We ran transition-state theory on HSE06-D3(BJ)//r²SCAN+rVV10 with a CCSD(T) cluster correction on the etch step (*Si)(*SiH)2SiH + HCl(g) → (*Si)(*SiH)SiHCl + *SiH2 (HCl breaking the Si-Si chain bond) on H-covered Si(110) with one adatom bound to each topmost Si (simulation cell of 1.25 nm²) (remark: r2SCAN+rVV10 missed its lab check on barriers) and found that its decadic logarithm of the barrier-crossing frequency per vacant site in s⁻¹ from the gas at 1 Torr and 25 °C is -29.9, its decadic logarithm of the barrier-crossing frequency per vacant site in s⁻¹ from the gas at 1 Torr and 250 °C is -15.6, its decadic logarithm of the barrier-crossing frequency per vacant site in s⁻¹ from the gas at 1 Torr and 600 °C is -7.9 and its log₁₀ of the surface reaction rate constant k (s⁻¹) from the adsorbed state at 25 °C is -22.9.
We ran transition-state theory on HSE06-D3(BJ)//r²SCAN+rVV10 with a CCSD(T) cluster correction on the etch step (*O)2SiF2 + CH3F(g) → (*O)SiF3 + *OCH3 (CH3F breaking the Si-O back bond) on fluorine-terminated (0001) surface of α-quartz SiO2 (9.7 F atoms per nm²) (simulation cell of 1.44 nm²) (remark: r2SCAN+rVV10 missed its lab check on barriers) and found that its decadic logarithm of the barrier-crossing frequency per vacant site in s⁻¹ from the gas at 1 Torr and 25 °C is -47.3, its decadic logarithm of the barrier-crossing frequency per vacant site in s⁻¹ from the gas at 1 Torr and 250 °C is -26.4, its decadic logarithm of the barrier-crossing frequency per vacant site in s⁻¹ from the gas at 1 Torr and 600 °C is -15.1, its log₁₀ of the surface reaction rate constant k (s⁻¹) from the adsorbed state at 25 °C is -39.7 and its log₁₀ of the surface reaction rate constant k (s⁻¹) from the adsorbed state at 250 °C is -18.0.